Calculated properties

According to r2SCAN+D3(BJ), a sheet of VSe2 (R3m) (1 layer) has a nearest-neighbor distance averaged over all atoms of 2.490 Å, a thickness between the outermost atoms of 3.167 Å and a lattice parameter a of 3.330 Å.

At the DFT-r2SCAN level, the (110) surface of YSc2Pd3 (P4/mmm) (9.4 Å film) shows a nearest-neighbor distance averaged over all atoms of 2.749 Å, a slab thickness d between the centres of the outermost atoms of 7.489 Å and a separation of the closest pair of atoms of 2.679 Å.

At the DFT-r2SCAN level, the (100) surface plane of W2Pt4Ni3 intermetallic (C2/m, No. 12) (8.1 Å thick film) shows a nearest-neighbor distance averaged over all atoms of 2.514 Å, a slab thickness d between the centres of the outermost atoms of 6.646 Å and a separation of the closest pair of atoms of 2.473 Å.

At the DFT-r2SCAN level, the (101) surface plane of vanadium silicide V5Si3 (I4/mcm, No. 140) (10.4 Å thick film) shows a nearest-neighbor distance averaged over all atoms of 2.437 Å, a slab thickness d between the centres of the outermost atoms of 9.045 Å and a separation of the closest pair of atoms of 2.369 Å.

At the DFT-r2SCAN level, the (101) surface plane of Hf5Ru4In intermetallic (P4/mmm, No. 123) (9.4 Å thick film) shows a nearest-neighbor distance averaged over all atoms of 2.692 Å, a slab thickness d between the centres of the outermost atoms of 8.428 Å and a separation of the closest pair of atoms of 2.515 Å.

According to r2SCAN+D3(BJ), an isolated sheet of ordered Hf0.5Zr0.5STe (C2/m, No. 12) (3-layer-thick film) has a nearest-neighbor distance averaged over all atoms of 2.655 Å, a thickness between the outermost atoms of 17.02 Å and an average layer spacing d_avg of 6.629 Å.

According to DFT-r2SCAN, the (100) surface of Au5BiS4 (P-1) (4.0 Å film) has a nearest-neighbor distance averaged over all atoms of 2.342 Å, a slab thickness d between the centres of the outermost atoms of 3.307 Å and a separation of the closest pair of atoms of 2.285 Å.

According to DFT-r2SCAN, the (11-20) surface plane of SrCa2Mg2Ga2 intermetallic (R-3m, No. 166) (4.8 Å thick film) has a nearest-neighbor distance averaged over all atoms of 2.897 Å, a slab thickness d between the centres of the outermost atoms of 2.929 Å and a separation of the closest pair of atoms of 2.650 Å.